[DFT (r2SCAN)] monoclinic PdCs₂H₄F₁₀ [P2₁/c]: distance between the nearest hydrogen and fluorine atoms = 0.96 angstrom, distance between the nearest palladium and fluorine atoms = 1.91 angstrom, distance between the nearest cesium and fluorine atoms = 3.09 angstrom
[r2SCAN+rVV10] triclinic C₂₀H₁₄MnO₁₀ [P1̄]: distance between the nearest hydrogen and oxygen atoms = 0.99 angstrom, distance between the nearest hydrogen and carbon atoms = 1.08 angstrom, distance between the nearest carbon and oxygen atoms = 1.23 angstrom, distance between nearest carbon atoms = 1.36 angstrom, distance between the nearest manganese and oxygen atoms = 2.08 angstrom
[DFT (r2SCAN)] tetragonal CuNiCaSi₂ [I4̄m2]: distance between the nearest copper and silicon atoms = 2.34 angstrom, distance between the nearest nickel and silicon atoms = 2.34 angstrom, distance between the nearest calcium and silicon atoms = 3.09 angstrom
[r2SCAN+rVV10] monoclinic C₄H₁₈B₁₀N₂ [C2/c]: distance between the nearest carbon and hydrogen atoms = 1.09 angstrom, distance between the nearest carbon and nitrogen atoms = 1.15 angstrom, distance between the nearest hydrogen and boron atoms = 1.19 angstrom
[r2SCAN+U+rVV10] MnIn5I7 [Cm]: distance between the nearest manganese and iodine atoms = 2.72 angstrom, distance between the nearest indium and iodine atoms = 3.19 angstrom
[DFT (r2SCAN)] tetragonal In₅RhU [P4/mmm]: distance between the nearest rhodium and indium atoms = 2.75 angstrom, distance between nearest indium atoms = 2.96 angstrom, distance between the nearest uranium and indium atoms = 3.25 angstrom
[r2SCAN+rVV10] C16H48Si8 [P-1]: distance between the nearest carbon and hydrogen atoms = 1.09 angstrom, distance between the nearest silicon and carbon atoms = 1.88 angstrom, distance between nearest silicon atoms = 2.35 angstrom
[DFT (r2SCAN)] tetragonal Mg₂LaGe₂ [P4/mmm]: distance between nearest germanium atoms = 2.43 angstrom, distance between the nearest magnesium and germanium atoms = 2.79 angstrom, distance between the nearest lanthanum and germanium atoms = 3.31 angstrom
[r2SCAN+U+rVV10] orthorhombic Ti₂I₃Br [Pmn2₁]: distance between the nearest titanium and bromine atoms = 2.75 angstrom, distance between the nearest titanium and iodine atoms = 2.91 angstrom
[r2SCAN+rVV10] monoclinic RhBa₄I₂Cl [P2/m]: distance between the nearest barium and rhodium atoms = 2.92 angstrom, distance between the nearest barium and chlorine atoms = 3.19 angstrom, distance between the nearest barium and iodine atoms = 3.51 angstrom
[DFT (r2SCAN)] Mg2FeIrP2 [Ibam]: distance between the nearest iron and phosphorus atoms = 2.28 angstrom, distance between the nearest iridium and phosphorus atoms = 2.45 angstrom, distance between the nearest magnesium and phosphorus atoms = 2.60 angstrom
[DFT (r2SCAN)] cubic InPtCoTi [F4̄3m]: distance between the nearest cobalt and indium atoms = 2.72 angstrom, distance between the nearest titanium and cobalt atoms = 2.72 angstrom, distance between the nearest titanium and platinum atoms = 2.72 angstrom